First-principles data

compound & space group & system & method & remark & E_f [eV] \\
\hline
Ga7AlAs7Sb & R3m & neutral Sb-on-As antisite defect (site 3 of 7), 48-atom cell, chemical potentials of the pure elements & optB86b-vdW & doubtful: it includes the strain energy of another functional's geometry & 0.85 \\
TiV2 & Fd-3m & neutral Ti vacancy, 24-atom cell, Ti-rich & PBEsol & - & 3.37 \\
LiMnAsO5 & P-1 & neutral Li vacancy, 32-atom cell, chemical potentials of the pure elements & WC & doubtful: it includes the strain energy of another functional's geometry & 4.75 \\
CaScCu2Ga2 & P-3m1 & neutral Ga-on-Sc antisite, 36-atom cell, from the pure elements & PBEsol & - & 1.49 \\
CaLa2Ru & C2/m & neutral Ru-on-La antisite defect (3-fold site), 24-atom cell, chemical potentials of the pure elements & HSE06 & doubtful: it includes the strain energy of another functional's geometry & 2.15 \\
Sn4SeTe3 & Cmmm & neutral Se vacancy, 32-atom cell, chemical potentials of the pure elements & r2SCAN & - & 2.46 \\
Cd3Hg2Zn3S8 & P3m1 & neutral S vacancy (site 3 of 8), 48-atom cell, chemical potentials of the pure elements & BEEF-vdW & doubtful: it includes the strain energy of another functional's geometry & 0.14 \\
Hf2GaBi3 & P-4m2 & neutral interstitial O atom, 24-atom cell, chemical potentials of the pure elements & r2SCAN & - & -3.17 \\
La2Cu3Ga & Fmmm & neutral La-on-Ga antisite defect, 36-atom cell, chemical potentials of the pure elements & r²SCAN+SOC & doubtful: it includes the strain energy of another functional's geometry & 2.02 \\
Pb8SSe7 & Pmmm & neutral S-on-Se antisite defect (site 3 of 4), 32-atom cell, chemical potentials of the pure elements & HSE06 & doubtful: it includes the strain energy of another functional's geometry & 0.15 \\
In5AlN6 & P3m1 & neutral In vacancy (site 4 of 5), 36-atom cell, from the pure elements & PBEsol & - & 6.49 \\
CaY3Zr2N6 & C2/m & neutral N vacancy (next to 1 Ca, 3 Y and 2 Zr), 36-atom cell, chemical potentials of the pure elements & r2SCAN & - & 4.18 \\